Computed values

compound & case & method & remark & log10 of the backward rate constant in s⁻¹ (300 °C, per site at unit coverages) \\
\hline
reaction RhO(MeCp)* → Rh(MeCp)* + O* on Rh(211) & - & harmonic transition-state theory on RPBE//rev-vdW-DF2 & an adsorbate's ring lies on the surface, and has nearly left its metal & 6.5 \\
BBr$_{3}$* dissociation to BBr$_{2}$* + Br* at the (111) surface of molybdenum & - & harmonic transition-state theory on RPBE//rev-vdW-DF2 & - & 5.5 \\
SiH$_{3}$Cl* → SiH$_{2}$Cl* + H* reaction on dmap-precovered (1.9 dmap/nm²) NiSi(111) with Ni/Si termination & 1.54 nm² cell, dmap: 1-dimethylamino-2-propoxide & harmonic transition-state theory on optB88-vdW//rev-vdW-DF2 & the same calculation in rev-vdW-DF2 missed its lab check on clean surfaces' barriers; the layer rearranges into a lower form than its reference; the layer has a lower arrangement that the search missed & 3.2 \\